According to DFT-r2SCAN, Sb substituting for the Si atom at a dangling-bond site (three Si back bonds) near the Al<sub>2</sub>O<sub>3</sub>/Si(001) interface (interface 1 (Al<sub>2</sub>O<sub>3</sub> on the upper Si(001) face), 0.9 Å into the Si) (remark: one site in one model; not checked against measurements) has a passivation reaction energy (negative if exothermic) exchanging atoms with rhombohedral Sb and Si (Fermi level at mid-gap of Si) of -0.59 eV. At the DFT-r2SCAN level, Sb substituting for the Si atom at a dangling-bond site (three Si back bonds) near the HfO<sub>2</sub>/Si(001) interface (interface 1 (HfO<sub>2</sub> on the upper Si(001) face), 0.6 Å into the Si) (remark: one site in one model; not checked against measurements) shows a passivation reaction energy (negative if exothermic) exchanging atoms with rhombohedral Sb and Si (Fermi level at mid-gap of Si) of -0.97 eV.